Compound  Space group  System  Method  Calculated VBM–CBM gap [eV]
Sc4HfTiIr6 intermetallic  C2/m  -1% isotropic strain within the (100) plane  GGA-PBEsol  0.0